DFT results

A neutral zirconium-on-sulfur antisite defect (5-fold site) in cubic S8 Sc6 Zr1 (Fm-3m) (30-atom cell) was studied in DFT-PBEsol, where its density of states within about 0.4 eV of the Fermi level equals 0.489 states/eV per atom.
Within DFT-PBEsol, Cu substituting for Pd in Mg5PdZn2 (Fmmm) (1 in 4) (remark: doubtful) is found to have a density of states within about 0.4 eV of the Fermi level of 0.315 states/eV per atom.
Within WC, antimony-site bismuth in hexagonal La5 Sb3 (P63/mcm) (1 in 12) is found to have a density of states within about 0.4 eV of the Fermi level of 1.026 states/eV per atom.
Within DFT-r2SCAN, Ga substituting for Ge (site 4 of 6) in Ge3C4 (Cm) (1 in 18) is found to have a density of states within about 0.4 eV of the Fermi level of 0.163 states/eV per atom.
Within DFT-r2SCAN, a neutral silicon monovacancy (9-fold site) in rhombohedral Ni1 Pt2 Si4 (R-3m) (28-atom cell) is found to have a density of states within about 0.4 eV of the Fermi level of 0.339 states/eV per atom.
Tin-site aluminum (site 1 of 3) in orthorhombic Cu3 Sn4 Sr2 Zn1 (C222) (1 in 12) was studied in DFT-PBEsol, where its density of states within about 0.4 eV of the Fermi level equals 0.354 states/eV per atom.
Zirconium-site bismuth (site 1 of 3) in trigonal Al2 Mo1 N2 Zr3 (P3m1) (1 in 12) was studied in SOGGA11, where its density of states within about 0.4 eV of the Fermi level equals 0.435 states/eV per atom.
Within r2SCAN-L, aluminum-site indium (site 1 of 3) in orthorhombic Al3 Cu4 Zn1 (Pmma) (1 in 12) is found to have a density of states within about 0.4 eV of the Fermi level of 0.212 states/eV per atom.
Zr5NbB5 (C2/m) was studied in vdW-DF2, where its density of states within about 0.4 eV of the Fermi level equals 0.522 states/eV per atom.
Within DFT (LDA), rhodium-site palladium in cubic Al1 Cu1 Rh1 Sc1 (F-43m) (1 in 8) is found to have a density of states within about 0.4 eV of the Fermi level of 0.544 states/eV per atom.
Sc4Ta2B3C (P1) was studied in DFT-PBEsol, where its density of states within about 0.4 eV of the Fermi level equals 0.651 states/eV per atom, its shear modulus (Hill average) equals 67.81 GPa, its Young's modulus (Hill average) equals 170.4 GPa, its energy of mixing from Sc2TaC2 and Sc2TaB2 in the C2/c structure equals -2.948 meV/atom, its Poisson's ratio (Hill average) equals 0.256 and its longitudinal speed of sound in a polycrystal equals 5.724 km/s.
Calcium-site tantalum in hexagonal Ca1 Co5 (P6/mmm) (1 in 6) was studied in DFT-PBEsol, where its density of states within about 0.4 eV of the Fermi level equals 1.330 states/eV per atom, its spin polarisation near the Fermi level equals -68.69 %, its net spin moment of the cell equals 44.16 μB and its largest spin moment on one atom equals 1.658 μB.